formula, space group, method, density of states at the Fermi level [per eV per atom]
ScNiPb, P-62m, r²SCAN, 0.29
Sr₅AgAu₂, I4/mcm, r²SCAN, 0.59
ScVAl, Imma, r²SCAN, 0.76
VNi₆Cu₂, P-62m, r²SCAN, 0.65
Sc₃FeAg, P2₁/m, r²SCAN, 0.67
Ca₂Zn₅Al₃, Ibam, r²SCAN, 0.36
Zr2TiAu, Ama2, r²SCAN, 0.90
Pd2AuGa8, C2/m, r²SCAN, 0.18